Calculated properties

Ag2 Ba8 In1 [C2/m] | DFT-r2SCAN | mean Bader effective charge Q<sub>B</sub> of Ba: 0.75 e | mean Bader effective charge Q<sub>B</sub> of Ag: -1.88 e | mean Bader effective charge Q<sub>B</sub> of In: -2.23 e
Ba2MnPuSe5 [Cmc21] | r2SCAN+rVV10 | formation energy per atom: -1.84 eV per atom
Al3 Ni2 Y1 [P6/mmm] | DFT-r2SCAN | shortest Ni–Al bond length: 2.49 Å | shortest Y–Ni bond length: 3.02 Å
alpha-cristobalite BeF<sub>2</sub> | DFT-r2SCAN | m<sub>e</sub>*: 0.68 m0
Al2 Se2 Te2 Zn1 [P1] | r2SCAN+rVV10 | elastic constant C<sub>44</sub>: 36.0 GPa | elastic constant C<sub>55</sub>: 35.3 GPa | elastic constant C<sub>66</sub>: 33.4 GPa | elastic constant C<sub>14</sub>: 0.2 GPa | elastic constant C<sub>15</sub>: -1.0 GPa | elastic constant C<sub>16</sub>: -0.5 GPa
Bi1 K3 Pu3 S8 [R-3m] | DFT-HSE06 | theoretical band gap in one spin channel: 3.38 eV
HfNi2ZnSb2 [I-42d] | DFT-r2SCAN | ρλ figure of merit along the worst transport axis: 378 ×10⁻¹⁶ Ω m²
Cu2 Pd1 Zr2 [P4/mbm] | DFT-r2SCAN | volume-normalized absorption cross section of a small nanosphere in water (400–700 nm): 14 μm²/μm³ | volume-normalized absorption cross section of a small nanosphere in water (700–1350 nm): 6.4 μm²/μm³